Computed values

A C atom (bonded to 4 Si at 1.89 to 1.94 Å; 1.9 Å from the defect's centre; 1.3 Å into the 4H-SiC from the interface at the Si face (0001) of 4H-SiC) at a Si dangling bond (backed by three C) (charge 0; spin moment 1 μB; 0.8 Å into the 4H-SiC from the interface at the Si face (0001) of 4H-SiC) in a stack of model 2 of SiO₂ on polar 4H-SiC surfaces was studied in HSE06 (remark: one small model of the interface), where its q_C (IAO, ground state) equals -1.06 e.